DFT results

With r2SCAN, we obtain for VPtGa (space group P-62m) (remark: doubtful) a volume of 14.5 Å³/atom.
Calculations on Pt3Cd (space group Pm-3m, No. 221) with PET-MAD-S 1.6 (machine-learned potential) yield a volume of 16.1 Å³/atom.
With SCAN+rVV10, we obtain for BeCu2SnTe4 (space group I-4, No. 82) a volume of 26.4 Å³/atom.
Calculations on chalcopyrite In0.5Ga0.5P (space group I-42d, No. 122) with GFN1-xTB (tight binding) yield a volume of 24.1 Å³/atom.
With PBEsol, we obtain for SrPbTeO6 (space group P312, No. 149) a volume of 15.2 Å³/atom.
With r2SCAN, we obtain for CrAu4 (space group I4/m, No. 87) (remark: not the ground state) a volume of 17.1 Å³/atom.
Calculations on GaAl4N3As2 (space group R3m, No. 160) with r2SCAN yield a volume of 15.2 Å³/atom.
With PBEsol, we obtain for ordered In0.5Al0.5Sb (space group P-4m2, No. 115) (at 1 GPa) a volume of 31.0 Å³/atom.
Calculations on B3 beryllium selenide with PBEsol yield a volume of 16.9 Å³/atom.
With r2SCAN+D3(BJ), we obtain for In2Sb2Te3SSe2 (space group Pm) a volume of 32.3 Å³/atom.
Calculations on HfTaGa (space group P4/nmm, No. 129) with TM yield a volume of 18.3 Å³/atom.
With r2SCAN, we obtain for NiAl4Si (space group P4/mmm, No. 123) a volume of 16.3 Å³/atom.